Calculated properties

Compound; Symmetry; System; lab value; Method; Remark; Result
HfNbC2; P-6m2; (11-20) surface, 8.0 Å film; -; PBEsol; -; WF 3.81 eV
SnBiSbTe₄; R3m, no. 160; -; -; r2SCAN; doubtful: it includes the strain energy of another functional's geometry; heat of formation -0.22 eV per atom
CoCdAs; P4/nmm, no. 129; -; -; optB88-vdW; -; "density of states within about 0.4 eV of the Fermi energy 0.634 states/eV per atom; spin polarization near the Fermi level -11.58 %; largest on-site spin moment 0.647 Bohr magnetons"
wurtzite ZnTe; -; (10-10) surface, 11.1 Å thick film; ZnTe (F-43m): surface energy = 0.56 J/m² ((110) face, fracture energy, fracture experiments); PBEsol; -; surface energy per unit area 0.29 J/m2
Ga3P2As; Cm; (010) surface, 5.8 Å film; -; PBE0@PBE; -; calculated E_g (direct) 1.946 eV
Pb3SnTe4; P4/mmm; -; -; PBEsol0; -; calculated band gap 1.32 eV
W₄Te₃Se₅; -; 2D slab; -; HSE06@PBE; doubtful; electron affinity χ 2.95 eV
ZrSnTe; P4/nmm; (100) surface, 8.2 Å film; -; PBE; -; surface energy per unit area 0.83 J/m2